Calculated properties

According to hybrid DFT (HSE06), the Ga-C pair (Ga(Al)–C(O)) in α-aluminum oxide (charge -1, spin 1/2, about C1 symmetry, nucleus: O with 4 Al at 1.86 to 1.96 Å, 2.7 Å from the atom with the most spin, mean of 2 alike) has a ¹⁷O isotropic hyperfine coupling constant of -30.5 MHz, an anisotropic ¹⁷O hyperfine coupling constant b (A∥ = a + 2b) of -5.97 MHz, a nuclear quadrupole coupling constant of ¹⁷O of 2.33 MHz, an EFG asymmetry parameter η of 0.45, a spin density integrated over the atom's Voronoi cell of 0.041 electrons and a Ns↑ − Ns↓ in the atom's PAW sphere of 0.004 electrons.
At the r2SCAN on HSE06 geometries level, Lu on Hf's site next to Y on Hf's site in monoclinic HfO2 (space group P21/c) (charge -1, spin 1/2, about C1 symmetry, nucleus: O with 3 Hf at 2.05 to 2.16 Å, 2.65 Å from the atom with the most spin) (remark: this charge is never the stable one; in a test radical the isotropic part was over 25% off the all-electron value) shows a ¹⁷O isotropic hyperfine coupling constant of -20.4 MHz and an anisotropic ¹⁷O hyperfine coupling constant b (A∥ = a + 2b) of -17.9 MHz.
According to hybrid DFT (HSE06), Zr-site Mn (Mn(Zr)) in monoclinic zirconium dioxide (charge +2, spin 1/2, about C1 symmetry, nucleus: O with 3 Zr at 2.16 to 2.23 Å, 2.96 Å from the atom with the most spin) (remark: the ground state is unsure; may be spin-contaminated) has a ¹⁷O isotropic hyperfine coupling constant of 49.0 MHz, an anisotropic ¹⁷O hyperfine coupling constant b (A∥ = a + 2b) of 120 MHz, a nuclear quadrupole coupling constant of ¹⁷O of -13.1 MHz, an EFG asymmetry parameter η of 0.03, a spin density integrated over the atom's Voronoi cell of -0.792 electrons and a Ns↑ − Ns↓ in the atom's PAW sphere of -0.012 electrons.
According to DD-PBE0 on HSE06 geometries, Ag on Si's site in α-quartz SiO2 (space group P3221) (charge +1, spin 1, about C1 symmetry, nucleus: O with 2 Si at 1.60 to 1.62 Å, 5.35 Å from the atom with the most spin) (remark: a lower, rearranged state exists; may be spin-contaminated) has a ¹⁷O isotropic hyperfine coupling constant of -1.50 MHz, an anisotropic ¹⁷O hyperfine coupling constant b (A∥ = a + 2b) of -3.89 MHz, a nuclear quadrupole coupling constant of ¹⁷O of -5.39 MHz and a spin density integrated over the atom's Voronoi cell of 0.038 electrons.
At the hybrid DFT (HSE06) level, Al on Mg's site next to a vacancy of Mg in MgO (space group Fm-3m) (charge +1, spin 1, about C2v symmetry, nucleus: O with 5 Mg at 2.02 to 2.06 Å, 3.05 Å from the atom with the most spin, mean of 2 alike) shows a ¹⁷O isotropic hyperfine coupling constant of -3.26 MHz, an anisotropic ¹⁷O hyperfine coupling constant b (A∥ = a + 2b) of -2.62 MHz, a nuclear quadrupole coupling constant of ¹⁷O of -0.65 MHz, an EFG asymmetry parameter η of 0.86, a spin density integrated over the atom's Voronoi cell of 0.057 electrons and a Ns↑ − Ns↓ in the atom's PAW sphere of 0.001 electrons.
At the hybrid DFT (HSE06) level, In-site Os (Os(In)) in bixbyite indium(III) oxide (space group No. 206) (charge +2, spin 3/2, on the In site with 6 O at a mean 2.18 Å, about S6 symmetry, nucleus: O with 4 In at 2.16 to 2.21 Å, 4.49 Å from the atom with the most spin, mean of 6 alike) shows a ¹⁷O isotropic hyperfine coupling constant of -0.28 MHz, an anisotropic ¹⁷O hyperfine coupling constant b (A∥ = a + 2b) of -0.18 MHz, a nuclear quadrupole coupling constant of ¹⁷O of 0.99 MHz, an EFG asymmetry parameter η of 0.56, a spin density integrated over the atom's Voronoi cell of 0.003 electrons and a p-orbital spin population in the atom's PAW sphere of 0.002 electrons.
At the hybrid DFT (HSE06) level, the N-Al pair (N(O)–Al(Hf)) in HfZrO4 (HZO) (space group No. 7) (polar orthorhombic phase, Hf and Zr in alternate (001) planes, charge +3, spin 1/2, on the O site with 2 Hf and 1 Zr at a mean 2.11 Å, about C1 symmetry, nucleus: O with 1 N at 1.32 Å, 1 Hf at 2.16 Å and 1 Zr at 2.54 Å, 1.32 Å from the atom with the most spin) shows a ¹⁷O isotropic hyperfine coupling constant of -23.8 MHz, an anisotropic ¹⁷O hyperfine coupling constant b (A∥ = a + 2b) of -41.1 MHz, a nuclear quadrupole coupling constant of ¹⁷O of -11.6 MHz, an EFG asymmetry parameter η of 0.32, a spin density integrated over the atom's Voronoi cell of 0.225 electrons and a Ns↑ − Ns↓ in the atom's PAW sphere of 0.004 electrons.
At the DD-PBE0 on HSE06 geometries level, the C-C pair (C(N)–C(N)) in orthorhombic Si2N2O (disilicon dinitride oxide) (space group No. 36) (charge -1, spin 1/2, about C1 symmetry, nucleus: O with 2 Si at 1.61 to 1.63 Å, 2.79 Å from the atom with the most spin) shows a ¹⁷O isotropic hyperfine coupling constant of -13.5 MHz, an anisotropic ¹⁷O hyperfine coupling constant b (A∥ = a + 2b) of -2.10 MHz, a nuclear quadrupole coupling constant of ¹⁷O of -5.29 MHz and a spin density integrated over the atom's Voronoi cell of 0.013 electrons.
According to r2SCAN on HSE06 geometries, Hf on Y's site next to Hf on Y's site in cubic Y2O3 (space group Ia-3) (charge -1, spin 1/2, on the Y site with 6 O at a mean 2.28 Å and the Y site with 6 O at a mean 2.28 Å, about C1 symmetry, nucleus: O with 4 Y at 2.23 to 2.27 Å, 4.42 Å from the atom with the most spin) (remark: in a test radical the isotropic part was over 25% off the all-electron value) has a ¹⁷O isotropic hyperfine coupling constant of -15.4 MHz and an anisotropic ¹⁷O hyperfine coupling constant b (A∥ = a + 2b) of -3.61 MHz.
At the DD-PBE0 on HSE06 geometries level, the Ti-C pair (Ti(Ga)–C(O)) in beta-gallium(III) oxide (space group No. 12) (charge 0, spin 1/2, on the Ga site with 6 O at a mean 2.00 Å and the O site with 3 Ga at a mean 1.87 Å, about Cs symmetry, nucleus: O with 3 Ga at 1.84 to 1.95 Å, 2.68 Å from the atom with the most spin) (remark: this charge is never the stable one) shows a ¹⁷O isotropic hyperfine coupling constant of -27.0 MHz, an anisotropic ¹⁷O hyperfine coupling constant b (A∥ = a + 2b) of -7.43 MHz, a nuclear quadrupole coupling constant of ¹⁷O of 6.08 MHz and a spin density integrated over the atom's Voronoi cell of 0.048 electrons.
According to PBEsol on HSE06 geometries, the Y-F pair (Y(Hf)–F(O)) in zircon-type hafnium silicate (charge -1, spin 1/2, about Cs symmetry, nucleus: O with 1 Si at 1.64 Å and 2 Hf at 2.12 to 2.18 Å, 2.88 Å from the atom with the most spin) (remark: this charge is never the stable one) has a ¹⁷O isotropic hyperfine coupling constant of -64.7 MHz, an anisotropic ¹⁷O hyperfine coupling constant b (A∥ = a + 2b) of -7.11 MHz, a nuclear quadrupole coupling constant of ¹⁷O of -2.43 MHz and a spin density integrated over the atom's Voronoi cell of 0.067 electrons.